| Compound | Symmetry | Method | Electronic specific heat coefficient γ [mJ/(mol K²)] |
|---|---|---|---|
| ThGa$_2$ | I4$_1$/amd | PBEsol with the coupling to phonons | 0.75 |